Computed values

Calculations on rhombohedral HfZrCN (No. 160) with SevenNet-l3i5 (machine-learned potential) yield a V/N of 12.4 Å³ per atom.
With DFT (PBEsol), we obtain for perovskite ScLaO3 (remark: doubtful) a directionally averaged hole effective mass (harmonic mean) of 1.018 m_e.
With PET-OMat-S (machine-learned potential), we obtain for SnSi4Ge5 (Cm) a ΔH_f of 0.05 eV/atom.
Calculations on Au3In2Sn3 (Pm) (-3.6% biaxial strain in the (010) plane) with DFT (PBE) (remark: doubtful) yield a DOS within ~0.2 eV of E_F of 0.482 states/eV per atom.